Calculated properties

Calculations on MoAu3P2 [Cmc21] with r2SCAN+rVV10 yield a magnetization M of 0.00 μB/atom.

With DFT-r2SCAN, we obtain for Ge$_3$WN$_4$ [#2] a magnetization M of 0.00 μB/atom.